- SiO2(101) (α-cristobalite, 4.9 single silanols/nm²), band of the bend of OH bonded to Hf and Si (one mode per cell) at the reacting site before the step O-HfI3* + H2S → O-HfI2(SH)* + HI (earlier: HfI4 binds at O-H and loses I as HI), 1.6 nm² cell: r²SCAN+rVV10 (remark: not checked against measurements) out-of-plane IR intensity per cell 100 km/mol